Simulation summary

1. AlBN2 (space group P3m1, no. 156), (11-20) face, 7.1 Å thick film: DFT (r2SCAN) ionisation energy 5.11 eV
2. ordered Mg0.5Hg0.5In2S4 (space group F-43m, no. 216): DFT (r2SCAN) a-axis length 10.87 Å
3. InNbSi2 (space group R3m, no. 160), (11-20) face, 6.9 Å thick film: DFT-LDA (remark: doubtful: it includes the strain energy of another functional's geometry) γ_surf 1.24 J m-2
4. YScNb2Se12, 2D sheet: MS2 (remark: doubtful) work function φ 5.62 eV
5. ordered Ga0.5Al0.5P0.5Sb0.5 (space group R3m, no. 160), (11-20) face, 8.2 Å thick film: HSE06@PBE ionisation energy 5.30 eV
6. orthorhombic chromium monoboride, (001) face, 8.7 Å thick film: DFT (PBEsol) near-Fermi-level density of states (DOS, window half-width ≈ 0.2 eV) 0.757 states/eV per atom, degree of spin polarisation around E_F 14.20 %, maximum local spin moment 1.216 μ_B
7. AlAs (aluminium arsenide), film, in (110) orientation,, thickness ≈ 14 Å: DFT (PBE) E_vac − E_CBM 4.51 eV
8. Al2CS (space group R3m, no. 160): r2SCAN+D3(BJ) computed bandgap 1.26 eV
9. GeSSe, neutral Se-on-Ge antisite defect (SeGe) in a sheet, with -1% equibiaxial in-plane strain applied to a 36-atom cell: hybrid DFT (HSE06) (remark: doubtful) E_vac − E_CBM 5.57 eV
10. ZrTe2 (zirconium(IV) telluride) (space group P-3m1, no. 164), 2D sheet, 4 monolayers: PBE+D3(BJ) ⟨d_NN⟩ 2.890 Å, distance between the outermost atomic planes 23.39 Å, average layer-to-layer distance 6.574 Å
11. NbWTi2O8 (space group Cm), neutral F interstitial, 36-atom cell: DFT (PBEsol) near-Fermi-level density of states (DOS, window half-width ≈ 0.4 eV) 0.123 states/eV per atom
12. Ti2AlN (space group P63/mmc), neutral O interstitial, 32-atom cell: DFT (PBE) near-Fermi-level density of states (DOS, window half-width ≈ 0.4 eV) 0.420 states/eV per atom
13. hexagonal diamond elemental tin (space group P63/mmc, no. 194), (0001) face, H-terminated 3.8 Å slab: DFT-LDA ionisation energy 5.02 eV
14. ordered In0.5Al0.5Se (space group Cm, no. 8): MACE-MPA-0+D3(BJ) (machine-learned potential) (remark: doubtful: it relaxed to a cell whose proportions differ from the given one's by over 8%) formation energy per atom -0.54 eV per atom
15. Ga2TeSe (space group P3m1), sheet, 3 layers: PBE+D3(BJ) (remark: doubtful) ionisation energy 5.42 eV
16. ordered In0.5Ga0.5AlO3 (space group Cm, no. 8), Zn substituting for Al (ZnAl) (6-fold site), sublattice concentration 1/6: DFT (PBE) a-axis length 12.67 Å, lattice parameter b 3.140 Å, unit-cell edge length c 5.905 Å, average bond length at the dopant site (6 nearest neighbors) 2.187 Å, per-atom volume change ΔV/V_0 2.613 %
17. TaMoC2 (space group P-6m2, no. 187): DFT (r2SCAN) a-axis length 2.972 Å, unit-cell edge length c 5.693 Å
18. CsRbPtI6 (space group F-43m, no. 216): DFT (PBEsol) CBM effective mass 0.31 m_0
19. TaNb2N3 (space group R32, no. 155), neutral Ta-on-Nb antisite defect (TaNb), -1% biaxial (0001) strain, 24-atom supercell, elemental reference states: DFT (PBEsol) energy of formation 0.06 eV
20. ordered PbS0.75Se0.25 (space group R-3m, no. 166), (10-10) face, 4.9 Å thick film: revPBE E_vac − E_CBM 3.15 eV
21. NiAs-type MgS (space group P63/mmc): DFT (PBEsol) a-axis length 3.627 Å, unit-cell edge length c 6.125 Å
22. ordered MoS1.5Se0.5 (space group C2/m, no. 12), 2D sheet, 2 monolayers: PBE0@PBE ionisation energy 6.22 eV
23. CsCd4As3 (space group R-3m, no. 166), (11-20) face, 6.7 Å thick film: DFT (r2SCAN) computed bandgap 0.29 eV
24. ordered Ge0.5Si0.5O2 (space group Cmmm, no. 65), (010) face, 6.1 Å thick film: MS2 (remark: doubtful: it includes the strain energy of another functional's geometry) γ_surf 0.95 J m-2
25. W2Ag (space group Fmmm, no. 69), (001) face, 13.9 Å thick film: DFT (r2SCAN) ⟨d_NN⟩ 2.714 Å, z_max − z_min of the slab's atomic positions 11.78 Å, minimum atomic pair distance r_min 2.714 Å
26. ordered PbS0.6Se0.4 (space group C2/m, no. 12): DFT (r2SCAN) computed largest energy gap near the Fermi level 0.668 eV, computed ε(lowest unoccupied) − ε(highest occupied) 0.668 eV
27. lautite (CuAsS), Te substituting for S (TeS), sublattice concentration 1/8: DFT (r2SCAN) near-Fermi-level density of states (DOS, window half-width ≈ 0.4 eV) 0.090 states/eV per atom
28. NaLaO2 (sodium lanthanum oxide), film, in (110) orientation,, t ≈ 8 Å, outermost La atoms replaced with Sm: DFT (r2SCAN) computed bandgap 1.01 eV
29. K2HgO2 (space group I4/mmm, no. 139), Al substituting for Hg (AlHg), sublattice concentration 1/5: PBE+D3(BJ) computed largest energy gap near the Fermi level 0.891 eV, computed ε(lowest unoccupied) − ε(highest occupied) 0.587 eV
30. LiGaTe2 (space group R3m), (11-20) surface, 6.5 Å film: DFT (PBEsol) γ_surf 0.25 J m-2
31. B20 manganese silicide, (001) face, 8.9 Å thick film: DFT-LDA (remark: doubtful: it includes the strain energy of another functional's geometry) γ_surf 2.74 J m-2
32. Cr2MnO4 (space group I41/amd, no. 141): DFT (PBEsol) maximum local spin moment 4.179 μ_B